DFT results

When monoclinic SrCu2F6 in C2/m is calculated with HSE06 hybrid DFT, the electronic contribution to the dielectric constant is 2.17, the optical index n is 1.47, the birefringence magnitude is 0.067, the reflectivity below the band gap is 0.036 and the electronic polarizability volume is 8.60 Å³ per formula unit. When K2HAsO4·6H2O in Cc is calculated with HSE06 hybrid DFT, the electronic contribution to the dielectric constant is 2.13, the optical index n is 1.46, the birefringence magnitude is 0.015, the reflectivity below the band gap is 0.035 and the electronic polarizability volume is 17.6 Å³ per formula unit. We ran HSE06 hybrid DFT on Sn2O(CN2) in Pccn and found that its electronic contribution to the dielectric constant is 5.44, its optical index n is 2.33, its birefringence magnitude is 0.254, its reflectivity below the band gap is 0.160 and its electronic polarizability volume is 14.6 Å³ per formula unit. When MgZnSe2 in Pnma is calculated with r2SCAN and r2SCAN+rVV10, the electronic contribution to the dielectric constant is 4.46, the ε_ion is 2.44, the optical index n is 2.11, the birefringence magnitude is 0.150, the reflectivity below the band gap is 0.128 and the electronic polarizability volume is 14.4 Å³ per formula unit. When monoclinic Sn4(C2O4)(PO4)2 in P2_1/c is calculated with HSE06 hybrid DFT, the electronic contribution to the dielectric constant is 3.43, the optical index n is 1.85, the birefringence magnitude is 0.137, the reflectivity below the band gap is 0.089 and the electronic polarizability volume is 33.1 Å³ per formula unit. We ran HSE06 hybrid DFT on tetragonal Ca4GeS5 in I4 and found that its electronic contribution to the dielectric constant is 5.47, its optical index n is 2.34, its birefringence magnitude is 0.012, its reflectivity below the band gap is 0.161 and its electronic polarizability volume is 32.6 Å³ per formula unit. We ran r2SCAN meta-GGA on triclinic Bi4Nb2O11 in P-1 and found that its electronic contribution to the dielectric constant is 5.91, its ε_ion is 78.2, its optical index n is 2.43, its birefringence magnitude is 0.093, its reflectivity below the band gap is 0.174 and its electronic polarizability volume is 36.7 Å³ per formula unit. When CdCl2-type NiCl2 in R-3m is calculated with HSE06 hybrid DFT, the electronic contribution to the dielectric constant is 3.58, the optical index n is 1.89, the birefringence magnitude is 0.225, the reflectivity below the band gap is 0.095 and the electronic polarizability volume is 6.60 Å³ per formula unit. When rhombohedral BiZn2SbO6 in R3 is calculated with r2SCAN meta-GGA, the electronic contribution to the dielectric constant is 4.59, the ε_ion is 23.1, the optical index n is 2.14, the birefringence magnitude is 0.025, the reflectivity below the band gap is 0.132 and the electronic polarizability volume is 17.2 Å³ per formula unit. We ran HSE06 hybrid DFT on rhombohedral silver triflate in R-3 and found that its electronic contribution to the dielectric constant is 2.34, its optical index n is 1.53, its birefringence magnitude is 0.043, its reflectivity below the band gap is 0.044 and its electronic polarizability volume is 9.17 Å³ per formula unit. When orthorhombic TeSO4 in Ima2 is calculated with HSE06 hybrid DFT, the electronic contribution to the dielectric constant is 3.86, the optical index n is 1.96, the birefringence magnitude is 0.330, the reflectivity below the band gap is 0.106 and the electronic polarizability volume is 10.5 Å³ per formula unit. We ran r2SCAN+U and HSE06 on monoclinic Na2Mn(SO4)2 in C2/c and found that its electronic contribution to the dielectric constant is 2.44, its ε_ion is 5.10, its optical index n is 1.56, its birefringence magnitude is 0.015, its reflectivity below the band gap is 0.048 and its electronic polarizability volume is 12.3 Å³ per formula unit. When beta-indium sulfide is calculated with r2SCAN meta-GGA, the electronic contribution to the dielectric constant is 6.35, the ε_ion is 6.24, the optical index n is 2.52, the birefringence magnitude is 0.004, the reflectivity below the band gap is 0.187 and the electronic polarizability volume is 18.4 Å³ per formula unit. Experimentally, In2S3 (I41/amd) has an electronic permittivity of 6.5. Experimentally, In2S3 (γ, P-3m1) has a refractive index of 2.84 (300 K, Sb-doped). We ran HSE06 hybrid DFT on monoclinic CaFe3O(PO4)3 in P2_1/m and found that its electronic contribution to the dielectric constant is 3.38, its optical index n is 1.84, its birefringence magnitude is 0.050, its reflectivity below the band gap is 0.087 and its electronic polarizability volume is 25.3 Å³ per formula unit. When CaRhF5 in C2/c is calculated with r2SCAN meta-GGA (remark: has imaginary modes), the electronic contribution to the dielectric constant is 2.73, the optical index n is 1.65, the birefringence magnitude is 0.199, the reflectivity below the band gap is 0.061, the electronic polarizability volume is 9.04 Å³ per formula unit and the highest polar longitudinal optical phonon frequency is 670 cm^-1. When Sr2FeGaO5 in Cmc21 is calculated with r2SCAN+U and HSE06, the electronic contribution to the dielectric constant is 3.85, the ε_ion is 13.5, the optical index n is 1.96, the birefringence magnitude is 0.163, the reflectivity below the band gap is 0.105 and the electronic polarizability volume is 13.8 Å³ per formula unit. When tetragonal LaBiO4 in I4_1/a is calculated with r2SCAN meta-GGA, the electronic contribution to the dielectric constant is 5.02, the ε_ion is 30.9, the optical index n is 2.24, the birefringence magnitude is 0.041, the reflectivity below the band gap is 0.147 and the electronic polarizability volume is 12.3 Å³ per formula unit. When monoclinic cobalt borate phosphate in Cm is calculated with HSE06 hybrid DFT, the electronic contribution to the dielectric constant is 3.16, the optical index n is 1.78, the birefringence magnitude is 0.030, the reflectivity below the band gap is 0.078 and the electronic polarizability volume is 13.2 Å³ per formula unit. When tetragonal BaSr2AlO4F in I4/mcm is calculated with HSE06 hybrid DFT, the electronic contribution to the dielectric constant is 3.19, the optical index n is 1.78, the birefringence magnitude is 0.019, the reflectivity below the band gap is 0.079 and the electronic polarizability volume is 13.4 Å³ per formula unit. When hexagonal Rb3OI in P6_3/mmc is calculated with HSE06 hybrid DFT, the electronic contribution to the dielectric constant is 2.89, the optical index n is 1.70, the birefringence magnitude is 0.007, the reflectivity below the band gap is 0.067 and the electronic polarizability volume is 15.8 Å³ per formula unit. When monoclinic Sr2RhSbO6 in P2_1/c is calculated with HSE06 hybrid DFT, the electronic contribution to the dielectric constant is 4.88, the optical index n is 2.21, the birefringence magnitude is 0.017, the reflectivity below the band gap is 0.142 and the electronic polarizability volume is 16.9 Å³ per formula unit. When monoclinic SnSi2O6 in C2/c is calculated with r2SCAN meta-GGA, the electronic contribution to the dielectric constant is 2.90, the ε_ion is 3.75, the optical index n is 1.70, the birefringence magnitude is 0.011, the reflectivity below the band gap is 0.068 and the electronic polarizability volume is 10.1 Å³ per formula unit. We ran r2SCAN meta-GGA on AuO in P21/c and found that its electronic contribution to the dielectric constant is 11.3, its ε_ion is 1.07, its optical index n is 3.35, its birefringence magnitude is 0.971, its reflectivity below the band gap is 0.292 and its electronic polarizability volume is 5.45 Å³ per formula unit. We ran HSE06 hybrid DFT on orthorhombic cesium zinc phosphate in Pna2_1 and found that its electronic contribution to the dielectric constant is 2.52, its optical index n is 1.59, its birefringence magnitude is 0.012, its reflectivity below the band gap is 0.051 and its electronic polarizability volume is 9.44 Å³ per formula unit.